Crystal; System; Method; Remark; Adsorption-induced deformation energy of the surface [eV]; Adsorbate preparation energy [eV]; Adsorbate-slab interaction energy, excluding deformation energies [eV]; Adsorption energy contribution from nonlocal vdW correlation [eV]
Si2Cl6 adsorbed on amorphous HfO2 with 6.7 F per nm²; adsorbed without dissociation, 0.84/nm²; r2SCAN+rVV10; "one small patch, and a learned potential made the glass; the surface is metastable, as it has a lower form; at best metastable, as a reacted form is lower in r2SCAN+rVV10"; 0.14; 0.15; -1.38; -0.63